Computed values

Crystal	Space group	Method	Result
BaMg3TiN4	Cm	r2SCAN	G 70 GPa; modulus of elasticity 174 GPa
hexagonal InAl₃Te₄	P6₃mc	HSEsol	computed bandgap energy 1.4 eV